HSE06 on r²SCAN geometries gives an In atom (neighbours O at 2.13, 2.17, 2.20 and 2.32 Å; nearest metal Zn at 2.97 Å; 2.26 Å from the defect) with the most spin in its sphere at an O vacancy (charge +1; the missing O was bonded to 2 In, 1 Ga and 1 Zn; nearest metals Zn at 2.2 Å, In at 2.3 Å, In at 2.3 Å, Ga at 2.5 Å and Zn at 3.3 Å) in InGaZnO4 in the amorphous phase (remark: not checked against measurements; a learned potential made the glass; the structure isn't a minimum in HSE06; it may ionize in a larger cell; this method's Ga and In couplings were 30 to 70% too small in two measured radicals; the isotropic part lacks core polarization; this form is never the stable one in HSE06) an isotropic ¹¹⁵In hyperfine coupling of 5117 MHz, a principal ¹¹⁵In hyperfine value (smallest in size) of 5033 MHz, a principal ¹¹⁵In hyperfine value (middle in size) of 5036 MHz and a principal ¹¹⁵In hyperfine value (largest in size) of 5282 MHz.